Simulation summary

We ran B2GP-PLYP-D3(BJ)//ωB97X-D3(BJ) on the gas-phase dissociative electron attachment e⁻ + Mo(NtBu)2Cl → Mo(NtBu)Cl⁻ + NtBu (remark: not checked against measurements; spin-contaminated) and found that its thermochemical threshold Eth(0 K) is 3.54 eV.
When the reaction Ru(NH₂)₂(g) + e⁻ → Ru(NH₂)⁺(g) + NH₂(g) + 2e⁻ is calculated with CCSD(T)//ωB97X-D3(BJ) (remark: not checked against measurements; a ground state's spin is unsure), the thermochemical threshold Eth(0 K) is 10.50 eV.
When the gas-phase dissociative ionization e⁻ + Mo(EtCp)2H2 → Mo(EtCp)2H + H⁺ + 2 e⁻ is calculated with ωB97M-V//ωB97X-D3(BJ) (remark: not checked against measurements), the thermochemical threshold Eth(0 K) is 16.21 eV.
We ran PBE0-D3(BJ)//ωB97X-D3(BJ) on the gas-phase dissociative electron attachment e⁻ + SbH2(NMe2) → SbH(NMe2)⁻ + H (remark: not checked against measurements) and found that its thermochemical threshold Eth(0 K) is 1.46 eV.
We ran r2SCAN-D4//ωB97X-D3(BJ) on dissociative electron capture by gaseous CoFCl₂ to give CoFCl + Cl⁻ (remark: not checked against measurements) and found that its thermochemical threshold Eth(0 K) is -0.81 eV.
When the ionizing electron–Co(SiH₃)(CO)₄ collision producing Co(SiH₃)(CO)₃ + CO⁺ + 2e in the gas phase is calculated with r2SCAN-D4//ωB97X-D3(BJ) (remark: not checked against measurements), the thermochemical threshold Eth(0 K) is 15.57 eV.
We ran ωB97M-V//ωB97X-D3(BJ) on the gas-phase dissociative electron attachment e⁻ + Co(acac)3 → Co(acac)2⁻ + acac (acac: acetylacetonato) (remark: not checked against measurements; a ground state's spin is unsure) and found that its thermochemical threshold Eth(0 K) is 1.75 eV.
We ran PBE0-D3(BJ)//ωB97X-D3(BJ) on the gas-phase dissociative ionization e⁻ + SiCl(OMe) → Si(OMe)⁺ + Cl + 2 e⁻ (remark: not checked against measurements) and found that its thermochemical threshold Eth(0 K) is 10.95 eV.
We ran PBE0-D3(BJ)//ωB97X-D3(BJ) on the ionizing electron–Sb(NH₂)₃ collision producing Sb(NH₂)₂ + NH₂⁺ + 2e in the gas phase (remark: not checked against measurements) and found that its thermochemical threshold Eth(0 K) is 13.91 eV.
When the gas-phase ion-pair formation e⁻ + Hmmp → mmp⁺ (rearranged) + H⁻ + e⁻ (parent molecule: 1-methoxy-2-methyl-2-propanol, mmp: 1-methoxy-2-methyl-2-propoxyl radical) is calculated with ωB97M-V//ωB97X-D3(BJ) (remark: not checked against measurements), the thermochemical threshold Eth(0 K) is 9.19 eV.
When the gas-phase dissociative electron attachment e⁻ + Ni(EtCp)F → Ni(EtCp) + F⁻ is calculated with ωB97M-V//ωB97X-D3(BJ) (remark: not checked against measurements), the thermochemical threshold Eth(0 K) is 1.85 eV.
We ran ωB97M-V//ωB97X-D3(BJ) on the gas-phase dissociative ionization e⁻ + Nb(O)Me → NbO⁺ + CH3 + 2 e⁻ (remark: not checked against measurements) and found that its thermochemical threshold Eth(0 K) is 9.60 eV.